{"formula": "Pt2SrAs2", "sg": "P2_1/c", "xc": "r2SCAN+rVV10", "density [g/cc]": 10.56, "energy relative to the most stable decomposition products [meV atom⁻¹]": 55, "E_coh [eV per atom]": 4.91, "N(E_F) [per eV per atom]": 0.56}
{"formula": "Ta2Hf2C3", "sg": "R-3m", "case": "(10-17) surface, slab: large", "xc": "r²SCAN", "fluorine adsorption energy calculated with the r²SCAN functional [eV]": -2.371}
{"formula": "Ga4HgAs4Se", "sg": "R3m", "xc": "r2SCAN+rVV10", "atomic volume [Å³ per atom]": 23.6}
{"formula": "Ni27VSi26", "sg": "Pm-3m", "case": "(110) surface", "xc": "r²SCAN", "WF [eV]": 4.75}
{"formula": "La3Cu3Bi4", "sg": "I-43d", "case": "interstitial C", "xc": "r2SCAN+rVV10, against HSE06's band edges", "donor ionization energy [eV]": 0.36, "defect acceptor level above the valence band edge [eV]": 0.46, "ionisation energy of the defect's deepest level with respect to the closer band edge [eV]": 0.18}
{"formula": "Ti2GeSi", "sg": "P2_1/m", "case": "dilute Cu impurity", "xc": "r²SCAN", "solution energy of Cu [eV]": 0.93, "Cu dissolution enthalpy under solute-saturated conditions [eV]": 1.05, "lattice volume change per dissolved copper atom [Å^3]": -1.7, "ΔH_sol(saturation) − ΔH_sol(elemental reference) [eV]": 0.12}
{"formula": "Zn9Pd2Ca3", "sg": "Immm", "xc": "r²SCAN", "compression modulus [GPa]": 71}
{"formula": "Si19Te8", "sg": "R3c", "case": "Sb_Te", "xc": "the study of a defect (r2SCAN, against HSE06's band edges)", "defect formation energy (DFE) with E_F at the center of the band gap, under defect-favoring growth conditions [eV]": 0.25}
{"formula": "ScGeSe", "sg": "P4/nmm", "xc": "r2SCAN+rVV10", "heat of formation [eV per atom]": -1.21}
{"formula": "Zn2Si2As3P", "sg": "C2", "xc": "the study of doping limits (r2SCAN, against HSE06's band edges)", "n-type Fermi-level limit below E_C [eV]": 0.32, "E_F − E_V at the p-type doping limit [eV]": -0.28}
{"formula": "Ga4NiTb", "sg": "Cmcm", "case": "(130) surface, non-spin-polarized", "xc": "r²SCAN", "WF [eV]": 4.45}
{"formula": "antifluorite Mg2Ge", "sg": "Fm-3m", "case": "(111) surface", "xc": "HSE06, as a correction to r2SCAN+rVV10", "ionization energy I from DFT-HSE06 [eV]": 3.31, "electron affinity χ calculated with HSE06 [eV]": 2.80}
{"formula": "HfZrN", "sg": "Pmn21", "case": "(130) surface", "xc": "r²SCAN", "specific surface energy [J m⁻²]": 2.42}
{"formula": "Al2CuMn", "sg": "P4/mmm", "xc": "r²SCAN", "density [g/cc]": 5.39, "energy relative to the most stable decomposition products [meV atom⁻¹]": -2, "E_coh [eV per atom]": 3.86, "N(E_F) [per eV per atom]": 0.30}
{"formula": "SnGeSe2", "sg": "R3m", "xc": "r2SCAN+rVV10", "atomic volume [Å³ per atom]": 25.1}
{"formula": "NiZn2SeO6", "sg": "C2/c", "xc": "r2SCAN+U", "heat of formation [eV per atom]": -1.24}